## Zr2CuSi4(001) slab (Cmcm), top layer Zr2CuSi4, then Zr2CuSi4
DFT-r2SCAN results
tensile surface stress averaged over directions: 1.2 N/m

## Dy2MgGe2(100) slab (P4/mbm), top layer Ge, then Dy
DFT-r2SCAN results
work function: 3.89 eV

## wurtzite zinc oxide, copper–indium complex (CuZn–InZn)
DFT-HSE06 results
binding energy (positive if they attract) (Cu_Zn(0) + In_Zn(+1) → Cu_Zn–In_Zn(+1)): 0.08 eV
binding energy (positive if they attract) (Cu_Zn(0) + In_Zn(+1) + e⁻ → Cu_Zn–In_Zn(0)): 0.33 eV

## zinc-blende indium arsenide, lead substitutional on indium (PbIn), in the growth that favours it most
r2SCAN+rVV10 with HSE06 band edges results
formation energy with Fermi level at valence band top (charge +1): 0.09 eV
formation energy with Fermi level at valence band top (charge 0): 0.52 eV

## calcium pyrotantalate(110) slab (Cmc21), top layer CaO, then O, from the bulk band edges
DFT-HSE06 results
electron affinity: 2.32 eV

## wurtzite-stannite copper zinc germanium sulfide, neutral copper vacancy (VCu), Cu-rich
DFT-r2SCAN results
unrelaxed formation energy: 0.70 eV

## zircon-type hafnium silicate, vacancy–hydrogen complex (V_{O}–H_{i})
PBE0 results
binding energy (positive if they attract) (v_O(+2) + H_i(+1) → v_O–H_i(+3)): -0.15 eV
binding energy (positive if they attract) (v_O(0) + H_i(-1) → v_O–H_i(-1)): 0.46 eV
binding energy (positive if they attract) (v_O(-1) + H_i(-1) → v_O–H_i(-2)): 0.84 eV
binding energy (positive if they attract) (v_O(-2) + H_i(-1) → v_O–H_i(-3)): 0.61 eV

## chalcopyrite Ga2SbAs, neutral antimony vacancy (VSb), Sb-rich
r2SCAN+rVV10 results
formation energy: 3.46 eV

## gallium selenide (C2/m), antimony substitutional on selenium (SbSe), site 4i at 0.34 0 0.32
DD-RSH-CAM results
transition level above valence band (+1/0): 0.27 eV
transition level below conduction band (+1/0): 2.25 eV
transition level above valence band (0/-1): 0.74 eV
transition level below conduction band (0/-1): 1.77 eV

## GaTeCl (Pnnm), antisite chlorine on the tellurium sublattice (ClTe), in the growth that favours it most
r2SCAN+rVV10 with HSE06 band edges results
formation energy with Fermi level at valence band top (charge +1): -0.10 eV
formation energy with Fermi level at valence band top (charge 0): 1.65 eV
formation energy with Fermi level at valence band top (charge -1): 3.15 eV
formation energy with Fermi level at valence band top (charge -2): 6.24 eV
formation energy with Fermi level at valence band top (charge -3): 9.53 eV

## YCuOTe(101) slab (P4/nmm), top layer Y, then CuO, from the bulk band edges
DFT-HSE06 results
ionization potential: 3.59 eV

## rankinite (tricalcium disilicate), neutral silicon vacancy (VSi), site 4e at 0.43 0.73 0.3, Si-rich
DFT-r2SCAN results
formation energy: 11.92 eV

## RbZn(HSeO3)2Cl (P2/c), chlorine vacancy (VCl)
DFT-HSE06 results
remark: further charges may be stable
transition level above valence band (+1/-1): 4.31 eV
transition level below conduction band (+1/-1): 1.59 eV

## ThSbNSe2 (P4/nmm)
DFT-HSE06 results
calculated layer band gap: 0.22 eV

## β-magnesium molybdate, nitrogen substitutional on oxygen (NO), site 4i at 0.14 0 0.04
r2SCAN with HSE06 band edges results
unpaired electrons (charge +1): 2
unpaired electrons (charge 0): 1
unpaired electrons (charge -1): 0.00

## BaY4S6(001) slab (Cmcm), top layer BaS, then S and, on the other side, top layer S, then Y
DFT-r2SCAN results
mean surface energy: 0.67 J/m²
mean tensile surface stress averaged over directions: 0.1 N/m

## As2Te2Se(0001) slab (R-3m), top layer Te, then As, from the bulk band edges
DFT-HSE06 results
ionization potential: 4.94 eV

## Ag4MnSb2S6(001) slab (P21/c), top layer S, then Sb
DFT-r2SCAN results
surface energy: 0.35 J/m2

## ZnInAsTe (R3m), iron substitutional on zinc (FeZn), in the growth that favours it most
r2SCAN+rVV10 with HSE06 band edges results
remark: further charges may be stable
formation energy with Fermi level in mid gap: 0.69 eV

## Ge1−xSnx (x = 0.256) (Fd-3m), configurationally random alloy
DFT-r2SCAN results
volume: 25.8 Å³/atom

## Y0.625Gd0.375TiO3 (Pnma), random alloy
r2SCAN+U results
mean nearest neighbour distances (Y–O): 2.44 Å
mean nearest neighbour distances (Gd–O): 2.46 Å

## Y3AlO6 (Cmc21), Y vacancy, site 8b at 0.19 0.39 0.04
r2SCAN with HSE06 band edges results
transition level above valence band (+2/+1): 0.50 eV
transition level below conduction band (+2/+1): 5.58 eV
transition level above valence band (+1/0): 1.11 eV
transition level below conduction band (+1/0): 4.97 eV
transition level above valence band (0/-1): 1.45 eV
transition level below conduction band (0/-1): 4.62 eV

## hexagonal La2O3 (P-3m1), N on O's site
DFT-r2SCAN results
remark: the host may rearrange around N_O(+7); N_O(+7) may not be converged; the host may rearrange around N_O(+5); N_O(+5) may not be converged
transition level above valence band (+7/+5): -0.38 eV

## rhombohedral aluminium fluoride, migration of the fluorine interstitial, ion charge: -1, path: the easiest
r2SCAN on a learned potential's paths results
migration barrier: 0.14 eV

## SrLaO2(O2) (Cm), (100) surface, ending in O over La, from the bulk band edges
DFT-HSE06 results
ionization potential: 4.21 eV

## Ba3ZnTiWO9(10-10) slab (P63mc), top layer a half-occupied layer of Ba2Zn2, then O
DFT-r2SCAN results
outer atoms move out from slab middle (Ba): -0.16 Å
outer atoms move out from slab middle (Zn): -0.61 Å

## magnesium germanium nitride (I-42d), germanium vacancy (VGe)
r2SCAN with HSE06 band edges results
emission width at 300 K (hole capture at charge 0): 0.60 eV

## h-boron nitride, germanium substitutional on boron (GeB)
DFT-HSE06 results
remark: The perfect crystal gains by a distortion that a defect or a carrier set off in another calculation, so it is probably unstable at 0 K, and these numbers are for the undistorted form
transition level above valence band (+1/0): 2.09 eV
transition level below conduction band (+1/0): 2.79 eV
transition level above valence band (0/-1): 2.80 eV
transition level below conduction band (0/-1): 2.07 eV

## Mn3Si (Pmmn), (010) surface, ending in half a plane of Mn over MnSi
DFT-r2SCAN results
surface energy: 1.88 J/m2

## SbAsS3(101) slab (Pnma), top layer S, then S
r2SCAN+rVV10 results
outer atoms move out from slab middle (S): -0.29 Å

## Y1.25Lu0.75O3 (Ia-3), random alloy
DFT-r2SCAN results
formation energy: -3.86 eV/atom

## vanadium(V) oxide (C2/m), nickel substitutional on vanadium (Ni_{V}), in equilibrium with the phases into which the crystal would decompose
r2SCAN+rVV10 with HSE06 band edges results
remark: further charges may be stable
formation energy with Fermi level in mid gap: 2.96 eV